Calculated properties

[r2SCAN] (10-11)-oriented CaZn₂P₂ surface (space group P-3m1): surface energy σ = 0.6 J/m^2
[r2SCAN] KNaSe3 (space group Cmc21), (001) surface (remark: may be polar): surface energy σ = 0.2 J/m^2
[r2SCAN] (001)-oriented spinel MgMn₂O₄ surface (space group I4₁/amd) (remark: may be polar): surface energy σ = 1.1 J/m^2
[r2SCAN+rVV10] BiInTe2 (space group R-3m), (10-17) surface: surface energy σ = 0.4 J/m^2
[r2SCAN+rVV10] Hg2CdTeS2 (space group Cmc21), (110) surface: surface energy σ = 0.3 J/m^2
[r2SCAN] (041)-oriented SmNpO₄ surface (space group Fddd): surface energy σ = 1.0 J/m^2
[r2SCAN] InAl2N3 (space group Cmc21), (190) surface: surface energy σ = 2.0 J/m^2
[r2SCAN] (110)-oriented CaC₂ surface (space group I4/mmm): surface energy σ = 0.5 J/m^2
[r2SCAN] (010)-oriented Hg₂BeTe₃ surface (space group Imm2): surface energy σ = 0.2 J/m^2
[r2SCAN+rVV10] rock-salt PbTe (space group Fm-3m), (100) surface: surface energy σ = 0.4 J/m^2
[r2SCAN+rVV10] (20-21)-oriented ErPbH surface (space group P-6m2): surface energy σ = 1.1 J/m^2
[r2SCAN] (310)-oriented Zr₂S surface (space group Pnnm): surface energy σ = 1.5 J/m^2
[r2SCAN] (10-14)-oriented SrHfP₂ surface (space group R-3m): surface energy σ = 0.6 J/m^2
[r2SCAN] (100)-oriented NdScO₃ surface (space group Pnma): surface energy σ = 1.4 J/m^2
[r2SCAN] (11-21)-oriented ZrTi₂ surface (space group P6/mmm): surface energy σ = 2.0 J/m^2
[r2SCAN] (211)-oriented NaSCN surface (space group Pnma): surface energy σ = 0.2 J/m^2
[r2SCAN] L11 PdAg (space group R-3m), (02-21) surface: surface energy σ = 1.4 J/m^2
[r2SCAN] (011)-oriented CaRh₅P₃ surface (space group Cmcm) (remark: perhaps lowered by a distortion): surface energy σ = 1.4 J/m^2
[r2SCAN] (10-11)-oriented K₂In₇ surface (space group P-3m1): surface energy σ = 0.4 J/m^2
[r2SCAN] Hf2Zn (space group I4/mmm), (101) surface: surface energy σ = 2.1 J/m^2
[r2SCAN] (1-10)-oriented K₂Mn₃O₇ surface (space group P-1): surface energy σ = 0.6 J/m^2
[r2SCAN+rVV10] Sn5Se6 (space group C2/m), (11-1) surface: surface energy σ = 0.3 J/m^2
[r2SCAN] (103)-oriented TaVMo surface (space group Imma): surface energy σ = 3.1 J/m^2
[r2SCAN] (110)-oriented Ag₃Au₅ surface (space group Cmmm): surface energy σ = 1.1 J/m^2